First-principles data

| Crystal | Case | Method | Remark | Change in transition-state energy from the clean surface, with both energies relative to the gas [eV] |
|---|---|---|---|---|
| elementary step N₂H₄* → NH₂NH* + H* on C₆H₆-covered Mo(110) with 1.7 preadsorbed C₆H₆ per nm² | simulation cell of 1.75 nm² in the surface plane | RPBE//rev-vdW-DF2 | the clean surface's cell may differ in width | 0.40 |
| elementary step Zn(C<sub>2</sub>H<sub>5</sub>)<sub>2</sub>* → Zn(C<sub>2</sub>H<sub>5</sub>)* + C<sub>2</sub>H<sub>5</sub>* on Ru(0001) at an O precoverage of 9.8 nm⁻² | surface cell area 1.02 nm² | r2SCAN+rVV10//rev-vdW-DF2 | the same calculation in rev-vdW-DF2 missed its lab check on clean surfaces' barriers; the clean surface's value is doubtful; it binds differently on the clean surface | 0.09 |
| surface reaction Ir(CH<sub>2</sub>CHCH<sub>2</sub>)<sub>3</sub>_ads → Ir(CH<sub>2</sub>CHCH<sub>2</sub>)<sub>2</sub>(CH<sub>2</sub>CCH<sub>2</sub>)_ads + H_ads on Ir(111) with 1.9 × 10¹⁴ cm⁻² of preadsorbed CH<sub>2</sub>CHCH<sub>2</sub> | surface cell area 1.61 nm² | optB88-vdW//rev-vdW-DF2 | the same calculation in rev-vdW-DF2 missed its lab check on clean surfaces' barriers; it binds differently on the clean surface | 0.38 |
| conversion of one adsorbed H<sub>2</sub>O<sub>2</sub> to 2 adsorbed OH species on the rhodium (111) surface precovered by CH<sub>2</sub>CHCH<sub>2</sub> at an areal density of 3.0 per nm² | surface cell area 1.01 nm² | RPBE//rev-vdW-DF2 | the clean surface's value is doubtful | 0.28 |